{"formula": "RuNi2Si6", "sg": "P-3m1, No. 164", "xc": "PET-OMat-S (machine-learned potential)", "elastic stiffness coefficient c44 [GPa]": 32.57}
{"formula": "cuprite (Cu2O)", "xc": "PBEsol", "elastic stiffness coefficient c44 [GPa]": 4.70, "Poisson's ratio (Hill)": 0.479, "aggregate compressional wave velocity VP [km/s]": 4.686, "shear sound speed (polycrystalline) [km/s]": 0.950, "Debye temperature derived from elastic moduli [K]": 138.8, "experiment": "C44 13.6 GPa (cuprite, 293 K), Poisson's ratio 0.455 (Cu2O type, Hill average from single-crystal elastic constants, ultrasonic pulse), longitudinal speed of sound 4.5 km/s (single crystal), Debye temperature 188 K (cuprite, 298 K)"}